Calculated properties

1. Cd4As2Br3 (Pa-3): r²SCAN+D4 formation energy -0.6 eV per atom
2. chromium fluoride CrF3 (R-3c): rVV10 (remark: in its own antiferromagnetic order) total magnetic moment per atom 0.0 μB per atom
3. chalcopyrite AgAlS2: r²SCAN cohesive energy per atom 4.00 eV per atom
4. zirconium iodide ZrI3 (Pmmn): HSE formation energy -1.1 eV per atom; vs expt.: ZrI3 (phase not stated): formation enthalpy -1.0299 eV/atom (298 K)